Compound & System & Functional & Remark & Result \\
\hline
freestanding (010)-oriented Hf0.5Zr0.5O2 thin film 6 cation layers thick, cut from the ferroelectric orthorhombic Pca2_1 phase & both faces modified, each with 1 × (2 F replacing one O) per 27 Å² cell, Hf and Zr occupying alternate planes, polar along c & PBEsol on r2SCAN+rVV10 geometries & not checked against measurements & surface energy σ (mean of both faces, relative to the crystal and free HF and H2O at 0 K) 0.4 J/m2; energy with respect to the bulk monoclinic (P21/c) phase and isolated HF and H2O molecules at 0 K 157.5 meV per cation; bulk energy of the parent phase with respect to monoclinic P21/c bulk 55.2 meV per cation; E(products) − E(reactants) per O replaced by 2 F when the clean slab reacts with HF and liberates H2O -2.379 eV; magnitude of the vacuum-level step across the film 0.01 eV \\
freestanding (100)-oriented nonpolar Pbcn HfO2 thin film with a thickness of 6 cation layers & clean surfaces, biaxial strain ε = -1.5%, indices of the 4.9 × 5.7 × 5.2 Å bulk cell & r2SCAN on r2SCAN+rVV10 geometries & not checked against measurements & surface energy σ (mean of both faces, relative to the equally strained crystal) 2.2 J/m2; relative energy (unstrained monoclinic P21/c bulk taken as zero) 781.2 meV per cation; parent-crystal energy at the film's strain, referenced to the bulk monoclinic P21/c phase at zero strain 107.4 meV per cation; magnitude of the vacuum-level step across the film 0.00 eV \\
a free-standing (100) film of 6 cation layers cut from antipolar orthorhombic (Pbca) ZrO2 & indexed on a 10.1 × 5.3 × 5.1 Å cell, at -3% biaxial strain, bare & LDA on r2SCAN+rVV10 geometries & not checked against measurements & surface energy σ (mean of both faces, relative to the equally strained crystal) 2.2 J/m2; relative energy (unstrained monoclinic P21/c bulk taken as zero) 631.0 meV per cation; parent-crystal energy at the film's strain, referenced to the bulk monoclinic P21/c phase at zero strain 54.6 meV per cation; magnitude of the vacuum-level step across the film 0.00 eV \\